Calculated properties

| compound | system | method | remark | XPS chemical shift of Mg 2p3/2 from the substrate component [eV] |
|---|---|---|---|---|
| MgO(100) (clean surface) | surface Mg atom (bonded to 5 O, and to Cl of the adsorbate; 0.1 Å above the adsorbate-free surface's top heavy atom; one of 2 alike) beside the adsorbed product of the step Si2Cl6 → SiCl3* + SiCl3* (SiCl3 = trichlorosilyl), adsorption density 0.71 nm⁻² | PBEsol ΔSCF on r2SCAN+rVV10 geometries | its lab check passed, but had no case like this; the product may have lower forms | 0.54 |